Formula & Symmetry & Case & Theory & Computed band gap [eV] \\
\hline
Ru5Ge & P2/m & +2% uniaxial strain along [010], other dimensions held & HSE06 & 0.00 \\
monoclinic InAgAs2 & P2/m & - & PBEsol & 0.00 \\
Hf2W3CN4 & P3m1 & - & LDA (VWN) & 0.00 \\
trigonal scandium oxysulphide (Sc2O2S) & P-3m1 & ε_biax = -1.5% in the (0001) plane & HSE06 & 3.13 \\
trigonal MgTlBiCl6 & P312 & (11-20) biaxial strain, ε∥ = +2.4%, ε⊥ = 0 & RS-DDH & 5.65 \\
monoclinic MgCd3SeTe3 & Cm & - & HSE06 & 1.64 \\
L12 PtNi3 & - & - & PBEsol & 0.00 \\
rhombohedral Na2SrPbCl6 & R3 & - & TASK & 6.11 \\